Calculated properties

Formula  Symmetry  Method  Result
YAg2SnSe4  P2/m  r2SCAN  imaginary part of the interband dielectric function at 3 eV 9.4; imaginary part of the interband dielectric function at 5 eV 10
LiCaGe2  #62  r2SCAN  worst-axis ρ_0λ 49.6 ×10⁻¹⁶ Ω m²
InTe2Se  P21/m  r2SCAN+rVV10  hyperbolic bandwidth 1.30 eV; average interband ε₂ between 800 and 2500 nm 11
Sr2SeCl2  #166  r2SCAN+rVV10  energy spacing of the two uppermost valence bands 0.00 eV